{"compound": "YBi2FeO6", "space_group": "R3", "system": "at T = 300 K", "method": "r²SCAN+U", "median free path of the heat carriers [nm]": 15, "median vg of heat-carrying phonons [km s⁻¹]": 2.0, "median lifetime of heat-carrying phonons [ps]": 5.8}